At the ωB97X-D3(BJ) level, gaseous AuCl(CNMe)⁻ (doublet, anion of: chloro(methyl isocyanide)gold) shows a stockholder (Hirshfeld) charge on Au of 0.03 e, a stockholder (Hirshfeld) charge on Cl of -0.53 e, a Hirshfeld charge on the methyl isocyanide ligand of -0.51 e, a Hirshfeld spin population on the Au atom of 0.16, a Hirshfeld spin population on the Cl atom of 0.03 and a Hirshfeld spin population on the methyl isocyanide ligand of 0.81.
According to ωB97X-D3(BJ), gaseous Au(PMe3)⁻ (singlet, in loosely held pieces, anion of: (trimethylphosphine)gold) has a stockholder (Hirshfeld) charge on Au of -0.79 e.
At the ωB97X-D3(BJ) level, gaseous AuMe(NH3) (name: ammine(methyl)gold) shows a stockholder (Hirshfeld) charge on Au of 0.05 e, a net Hirshfeld charge on the Me ligand of -0.27 e and an ammine ligand charge (Hirshfeld) of 0.23 e.
According to ωB97X-D3(BJ), gaseous AuMe(PMe3)⁺ (doublet, cation of: methyl(trimethylphosphine)gold) has a stockholder (Hirshfeld) charge on Au of 0.26 e, a net Hirshfeld charge on the Me ligand of 0.19 e, a Hirshfeld charge on the trimethylphosphine ligand of 0.55 e, a Hirshfeld spin population on the Au atom of 0.23, a Hirshfeld spin population of the methyl group of 0.68 and a spin population on PMe₃ (Hirshfeld) of 0.09.
According to ωB97X-D3(BJ), gaseous AuCl(N2)⁻ (doublet, in loosely held pieces, anion of: chloro(dinitrogen)gold) has a stockholder (Hirshfeld) charge on Au of -0.40 e, a stockholder (Hirshfeld) charge on Cl of -0.55 e, a Hirshfeld spin population on the Au atom of 0.84 and a Hirshfeld spin population on the Cl atom of 0.15.
According to ωB97X-D3(BJ), gaseous AuI (name: gold monoiodide) has a stockholder (Hirshfeld) charge on Au of 0.22 e and a stockholder (Hirshfeld) charge on I of -0.22 e.
At the ωB97X-D3(BJ) level, gaseous AuMe3 (name: trimethylgold) shows a stockholder (Hirshfeld) charge on Au of 0.48 e, a least positive Hirshfeld charge on one methyl ligand of -0.26 e and a most positive Hirshfeld partial charge among the CH3 ligands of 0.04 e.
According to ωB97X-D3(BJ), gaseous AuI2 (name: gold diiodide) has a stockholder (Hirshfeld) charge on Au of 0.17 e, a Hirshfeld net atomic charge on each iodine of -0.09 e, a Hirshfeld spin population on the Au atom of 0.21 and a spin population (Hirshfeld) of each iodine atom of 0.39.
According to ωB97X-D3(BJ), gaseous AuCl(PMe3) (name: chloro(trimethylphosphine)gold) has a stockholder (Hirshfeld) charge on Au of 0.10 e, a stockholder (Hirshfeld) charge on Cl of -0.42 e and a Hirshfeld charge on the trimethylphosphine ligand of 0.31 e.
According to ωB97X-D3(BJ), gaseous AuO (name: gold monoxide) has a stockholder (Hirshfeld) charge on Au of 0.28 e, a stockholder (Hirshfeld) charge on O of -0.28 e, a Hirshfeld spin population on the Au atom of 0.05 and a Hirshfeld spin population on the O atom of 0.95.
According to ωB97X-D3(BJ), gaseous AuCl(PMe3)⁺ (doublet, cation of: chloro(trimethylphosphine)gold) has a stockholder (Hirshfeld) charge on Au of 0.40 e, a stockholder (Hirshfeld) charge on Cl of -0.08 e, a Hirshfeld charge on the trimethylphosphine ligand of 0.68 e, a Hirshfeld spin population on the Au atom of 0.40, a Hirshfeld spin population on the Cl atom of 0.43 and a spin population on PMe₃ (Hirshfeld) of 0.18.